Calculated properties

We ran r2SCAN on a neutral tellurium vacancy defect (next to 3 Cd and 1 Hg) in ordered Cd0.75Hg0.25Te in Pmm2, No. 25 (32-atom supercell) and found that its calculated widest gap in the density of states around E_F is 1.126 eV and its calculated energy separation between the highest filled and lowest empty states is 1.126 eV. As measured, Cd0.75Hg0.25Te (alloy, F-43m) has an optical gap of 1.15 eV (film, electrodeposited as x = 0.72, annealed at 300 C with Hg loss, optical absorption).
When copper-site lead in ScCuSnS3 in P21/m, No. 11 (substitution level 1/6) is calculated with HSE06, the calculated widest gap in the density of states around E_F is 0.416 eV and the calculated energy separation between the highest filled and lowest empty states is 0.000 eV.